Calculated properties

1. a single Au adatom on Cu(110) under 3% of biaxial compression: transition-state theory on RPBE with r2SCAN+rVV10's prefactor (remark: not checked against measurements; the prefactor is assumed, and may be tenfold off) adatom-surface atom exchange rate per path at 25 °C 9.6e+07 s⁻¹, adatom-surface atom exchange rate per path at 100 °C 6.8e+08 s⁻¹, adatom-surface atom exchange rate per path at 250 °C 6.2e+09 s⁻¹, adatom-surface atom exchange rate per path at 400 °C 2.1e+10 s⁻¹